Mn3GaVSe8 (R3m) by r2SCAN meta-GGA (remark: doubtful) → density of states within about 0.4 eV of the Fermi energy 0.290 states/eV per atom, spin polarization near the Fermi level 39.68 %, largest local spin magnetic moment μ_spin 3.005 Bohr magnetons
LaGe (P63/mmc), started as NiAs type by BEEF-vdW (remark: doubtful) → mean carrier speed at the Fermi energy 2.909 10⁵ m/s
monoclinic TiGa₄O₈ (C2/m) by r2SCAN meta-GGA → m_e* 1.06 m₀
InNiF6 (R-3), spins alternating (10-10) planes by DFT (PBEsol) → volume per atom 12.5 Å³/atom
tetragonal Ag₂Y₃La (P4/mmm), uniaxially strained by +3.6% along [110] by PBEsol+SOC → volume per atom 26.7 Å³/atom
tetragonal Pd₅Ti₃ (P4/mmm) by HSE12s+SOC → density of states within about 0.2 eV of the Fermi energy 0.493 states/eV per atom
stannite SnHgCu₂Se₄ (I-42m) by vdW-DF2 → optical reflectance for 589 nm light 30.10 %, real refractive index (589 nm) 2.813, k (589 nm) 1.248, real refractive index (193 nm) 1.837, k (193 nm) 1.980
monoclinic AlSbSe (P2₁/m), at the lattice parameters of AlAsSe by r²SCAN+D3(BJ) → G_Hill 12.41 GPa, aggregate Young's modulus Y (VRH) 33.16 GPa, VRH Poisson's ratio 0.336
Hf2In2C (R-3m) by DFT-LDA → density of states within about 0.2 eV of the Fermi energy 0.384 states/eV per atom
triclinic C₁₀H₁₂N₂O₈S₂ (P-1) by r²SCAN+D3(BJ) → a-axis length 6.820 Å, cell parameter along the b axis 6.901 Å, lattice parameter c 7.881 Å, crystal density 1.698 g/cm3, nearest-neighbor distance averaged over all atoms 1.185 Å
rhombohedral CrCoH₆ (R-3) by DFT (PBEsol) → formation energy 0.17 eV per atom
tetragonal V₂Se (P4/nmm), uniaxially strained by +2.4% along [001] by HSEsol → density of states within about 0.2 eV of the Fermi energy 0.489 states/eV per atom